First-principles data

formula & space group & theory & remark & computed band gap [eV] \\
\hline
RbK2YV2O8 & No. 164 & DFT-r2SCAN & - & 3.80 \\
MnNbO4 & P21/c & DFT-r2SCAN & - & 0.79 \\
KMgAs & P4/nmm & r2SCANh & - & 2.23 \\
TbAgZn & No. 62 & DFT-PBE & 4f levels left out & 0.00 \\
magnesium orthotitanate & No. 62 & DFT-HSE06 & - & 6.25 \\
NaCl-type gadolinium monoxide & - & DFT-PBE & - & 0.00 \\
NaCrH4 & No. 113 & DFT-r2SCAN & - & 2.46 \\
CaMgCu2As2 & No. 129 & HSE06 with spin-orbit coupling & - & 0.32 \\